Calculated properties

monoclinic (C2H10N2)(Br2)Br2 [C2/c] by HSE06+D3 => total magnetic moment per atom 0.00 μ_B/atom
CsNaThF6 [F-43m] by HSE => total magnetic moment per atom 0.00 μ_B/atom
CsPd2AuSe4 [Cmmm] by HSEsol => total magnetic moment per atom 0.00 μ_B/atom
tetragonal PtIr3Gd2Si4 [P-4m2] by r²SCAN => total magnetic moment per atom 0.00 μ_B/atom